Calculated properties

With DFT-r2SCAN, we obtain for Pd₄Ge (palladium germanide) (#65) a mean net atomic charge of Pd from Bader analysis of -0.15 e and a mean net atomic charge of Ge from Bader analysis of 0.60 e.

With r²SCAN+rVV10, we obtain for CaMg₂At₆ (#12) a mean net atomic charge of Ca from Bader analysis of 1.47 e, a mean net atomic charge of Mg from Bader analysis of 1.65 e and a mean net atomic charge of At from Bader analysis of -0.79 e.

Calculations on Ti₅SnSi₂ (titanium tin silicide) (#140) with DFT-r2SCAN yield a mean net atomic charge of Ti from Bader analysis of 1.07 e, a mean net atomic charge of Sn from Bader analysis of -1.86 e and a mean net atomic charge of Si from Bader analysis of -1.74 e.

Calculations on Hf₂ZrAs (hafnium zirconium arsenide) (#63) with DFT-r2SCAN yield a mean net atomic charge of Hf from Bader analysis of 0.47 e, a mean net atomic charge of Zr from Bader analysis of 0.95 e and a mean net atomic charge of As from Bader analysis of -1.88 e.

With DFT-r2SCAN, we obtain for intermetallic TiMoAl₂ (#123) a mean net atomic charge of Ti from Bader analysis of 1.11 e, a mean net atomic charge of Mo from Bader analysis of -1.25 e and a mean net atomic charge of Al from Bader analysis of 0.07 e.

With r²SCAN+rVV10, we obtain for C₁₀H₁₀N₄ (#2) a mean net atomic charge of C from Bader analysis of 0.44 e, a mean net atomic charge of H from Bader analysis of 0.07 e and a mean net atomic charge of N from Bader analysis of -1.28 e.

With r²SCAN+rVV10, we obtain for NaTl₂SrBr₅ (sodium thallium strontium bromide) (#36) a mean net atomic charge of Na from Bader analysis of 0.86 e, a mean net atomic charge of Tl from Bader analysis of 0.70 e, a mean net atomic charge of Sr from Bader analysis of 1.58 e and a mean net atomic charge of Br from Bader analysis of -0.77 e.

With DFT-r2SCAN, we obtain for TbVB₄ (terbium vanadium boride) (#55) a mean net atomic charge of Tb from Bader analysis of 1.62 e, a mean net atomic charge of V from Bader analysis of 1.14 e and a mean net atomic charge of B from Bader analysis of -0.69 e.

With r²SCAN+rVV10, we obtain for C₁₈H₆S₃ (#4) a mean net atomic charge of C from Bader analysis of -0.05 e, a mean net atomic charge of H from Bader analysis of 0.07 e and a mean net atomic charge of S from Bader analysis of 0.18 e.

Calculations on intermetallic Ag₅ZnSn (#123) with DFT-r2SCAN yield a mean net atomic charge of Ag from Bader analysis of -0.11 e, a mean net atomic charge of Zn from Bader analysis of 0.27 e and a mean net atomic charge of Sn from Bader analysis of 0.27 e.

With r²SCAN+rVV10, we obtain for KUAu₂Sb₂ (potassium uranium gold antimonide) (#164) a mean net atomic charge of K from Bader analysis of 0.78 e, a mean net atomic charge of U from Bader analysis of 1.71 e, a mean net atomic charge of Au from Bader analysis of -0.91 e and a mean net atomic charge of Sb from Bader analysis of -0.34 e.

With r²SCAN+rVV10, we obtain for wurtzite HgTe a mean net atomic charge of Hg from Bader analysis of 0.17 e and a mean net atomic charge of Te from Bader analysis of -0.17 e.